Simulation summary

[PBEsol] Cr2ZnC [R-3m, #166]: ΔHf = -0.06 eV per atom
[rVV10] FePb4 [P4/mcc, #124] (remark: doubtful): DOS near EF (about ±0.4 eV) = 0.718 states/eV per atom
[AM05] Li2LuMnSe4 [P2/m]: DOS near EF (about ±0.2 eV) = 0.246 states/eV per atom, spin polarization ratio near the Fermi energy = 99.30 %, maximum atom-resolved spin moment = 3.861 Bohr magnetons
[TASK] Sb2Si3S9 [P6_3/m, #176], -1% equibiaxial strain in (0001): theoretical energy band gap = 2.94 eV
[r²SCAN] PbCa2NP [P4/mmm, #123]: crystallographic density Dx = 5.072 g/cm^3, average nearest-neighbor distance = 2.584 Å, unit-cell parameter a = 4.769 Å, length of lattice vector c = 4.784 Å, mean distance d_avg of the 2 nearest atoms from the Pb site = 2.392 Å
[PBEsol] KMnF3 [I4/mcm, #140], [001] axis strained by +3%, remaining dimensions unchanged (remark: not the ground state): average nearest-neighbor distance = 2.250 Å, smallest first-neighbour distance of fluorine = 2.099 Å, longest center-to-vertex distance in the F coordination polyhedron = 2.167 Å
[r²SCAN] TiPt2Al [P4/mmm, #123], -1% equibiaxial strain in (001): unit-cell parameter a = 2.823 Å, length of lattice vector c = 7.359 Å, crystallographic density Dx = 13.17 g/cm^3, average nearest-neighbor distance = 2.670 Å, smallest first-neighbour distance of aluminum = 2.624 Å, longest center-to-vertex distance in the Al coordination polyhedron = 2.823 Å
[MACE-MPA-0 (machine-learned potential)] ReNi4Pd2Zn [P-4m2]: ΔHf = -0.05 eV per atom
[r²SCAN] Pt2Pb5 [R-3m, #166], same cell size and shape as Pt2Sn5: DOS near EF (about ±0.2 eV) = 0.406 states/eV per atom, polycrystalline shear modulus in the Voigt-Reuss-Hill approximation = 25.94 GPa, polycrystalline Young's modulus (Hill) = 72.87 GPa, elastic stiffness constant C11 = 158.6 GPa, elastic stiffness constant C12 = 116.0 GPa, elastic stiffness constant C13 = 108.1 GPa
[PET-OMAD-S (machine-learned potential)] Ti2InN [R3m, #160]: V/N = 14.0 A^3/atom
[HSE06] TaMo2Si3C6 [P3m1, #156]: DOS near EF (about ±0.4 eV) = 0.204 states/eV per atom
[revTPSS] GeSb2S4 [R-3m, #166] (remark: doubtful: it includes the strain energy of another functional's geometry): ΔE relative to I-4m2 = 85.15 meV atom⁻¹
[rev-vdW-DF2] Hg2Zn3Te5 [I-4m2, #119], -3% equibiaxial strain in (001): energy relative to the unstrained structure = 8.984 meV atom⁻¹, half-trace of the in-plane stress tensor (compression negative) = -1.565 GPa
[vdW-DF2] MgRh2S4 [Fd-3m, #227]: ΔHf = -0.90 eV per atom
[SCAN+rVV10] CaSc2TiP4 [P2/m, #10]: DOS near EF (about ±0.2 eV) = 0.155 states/eV per atom
[PBEsol] Ga3Al3N5P [Pmm2, #25]: V/N = 12.2 A^3/atom